Calculated properties

rhombohedral SrAu₆Ge [R3̄m, rhombohedral], (112̄0) face, 10.3 Å slab by HISS → N(E) within ~0.2 eV of EF 0.204 states/eV per atom
Y3IrAg2 [P-3m1], (10-10) surface, 8.6 Å film by DFT (r2SCAN) → N(E) within ~0.2 eV of EF 0.691 states/eV per atom
YGeS [I4/mmm], (100) surface, 7.5 Å film by DFT (PBEsol) → N(E) within ~0.2 eV of EF 0.477 states/eV per atom
tetragonal Mn₄CoAl₅ [P4/mmm, tetragonal], (110) face, 5.8 Å slab by DFT (PBEsol) → N(E) within ~0.2 eV of EF 0.874 states/eV per atom, spin polarisation in the vicinity of the Fermi level -17.29 %, highest spin moment of any atom 2.951 μB
Zr2C [R-3m], (11-20) surface, 6.6 Å film by DFT (LDA) → N(E) within ~0.2 eV of EF 1.069 states/eV per atom
Fe3CoNi [R3m] by DFT (PBEsol) (remark: not the ground state) → N(E) within ~0.2 eV of EF 1.436 states/eV per atom, spin polarisation in the vicinity of the Fermi level 5.47 %, G_Hill 58.07 GPa, E_VRH 153.3 GPa, elastic stiffness c11 246.0 GPa, elastic stiffness c12 79.91 GPa
Ti₃W₂Zn, (110) film, t ≈ 9 Å, outermost Ti atoms replaced with Zr by DFT (r2SCAN) → N(E) within ~0.2 eV of EF 1.018 states/eV per atom
trigonal Ta₂Nb₂CN₃ [P3̄m1, trigonal], (112̄0) face, 6.1 Å slab by DFT (PBEsol) → N(E) within ~0.2 eV of EF 0.581 states/eV per atom